{"compound": "Ba3(CN2)2Te", "space_group": "P-3m1, trigonal", "method": "DFT-r2SCAN", "V/N [Å3/atom]": 24.9}
{"compound": "RuIrVO6", "space_group": "P42nm, tetragonal", "method": "DFT-r2SCAN", "bulk elastic modulus [GPa]": 272}
{"compound": "LaHf4Zn8", "space_group": "P4/mmm", "method": "DFT-r2SCAN", "calculated density [g/cc]": 9.58, "E_hull (compound itself excluded from the hull) [meV per atom]": 44, "energy of cohesion [eV per atom]": 3.42, "electronic DOS g(EF) [per eV per atom]": 0.60}
{"compound": "ZrP2S6", "space_group": "P42/m, tetragonal", "method": "DFT-r2SCAN", "net magnetic moment μ [μ_B/atom]": 0.00}
{"compound": "LaAcAg2P4", "space_group": "Cm, monoclinic", "method": "r2SCAN+rVV10", "calculated density [g/cc]": 6.79, "E_hull (compound itself excluded from the hull) [meV per atom]": 57, "energy of cohesion [eV per atom]": 4.47, "electronic DOS g(EF) [per eV per atom]": 0.14}
{"compound": "Ba2La2Co4O11", "space_group": "Cmmm", "system": "double counting: following, kelvin: 600", "method": "PBEsol+DMFT at 600 K, paramagnetic", "DMFT spectral gap in the paramagnetic state [eV]": 0.0, "largest dynamically screened local magnetic moment along a single axis in the paramagnetic phase (DMFT) [Bohr magnetons]": 4.4, "max. local √⟨m_z²⟩ (DMFT) [Bohr magnetons]": 4.46}
{"compound": "NaLiMgSn", "space_group": "P4/nmm", "system": "no spin", "method": "DFT-r2SCAN", "V/N [Å3/atom]": 21.4}
{"compound": "cryolite-type sodium hexafluoronickelate(III)", "method": "r2SCAN+U", "maximum spin polarization of the current over all directions [%]": 0.0, "maximum altermagnetic spin splitting [eV]": 0.00, "avg. altermagnetic splitting ΔE_avg [eV]": 0.000, "energy of the lowest non-altermagnetic order relative to the lowest altermagnetic order [meV per magnetic atom]": -0.1}
{"compound": "Ti5Sn2Si", "space_group": "I4/mcm, tetragonal", "method": "DFT-PBEsol", "calculated density [g/cc]": 6.17, "electronic DOS g(EF) [per eV per atom]": 0.78}
{"compound": "Cu2PtCl6", "space_group": "P21/c", "method": "r2SCAN+rVV10", "calculated density [g/cc]": 4.40, "energy of cohesion [eV per atom]": 3.19}
{"compound": "LaAlF6", "space_group": "Fm-3m, cubic", "method": "r2SCAN0", "V/N [Å3/atom]": 17.5}
{"compound": "TiI2F2", "space_group": "Immm", "method": "DFT-HSE06", "calculated band gap [eV]": 1.31}
{"compound": "EuYbPCl", "space_group": "R-3m", "method": "DFT-r2SCAN", "remark": "the magnetic order is undecided", "net magnetic moment μ [μ_B/atom]": 0.00}
{"compound": "boron trioxide (B2O3)", "space_group": "Aea2, orthorhombic", "system": "spin-unpolarized", "method": "DFT-r2SCAN", "E_f [eV per atom]": -2.52, "observed": "B2O3 (phase not stated): formation enthalpy = -1264 kJ/mol (298 K)"}
{"compound": "LiIrS2", "space_group": "P-3m1, trigonal", "method": "r2SCAN+rVV10", "partial charge on sulfur from Bader analysis [e]": -0.70}
{"compound": "TlVCl3", "space_group": "P63/mmc", "method": "r2SCAN+U", "E_f [eV per atom]": -1.46}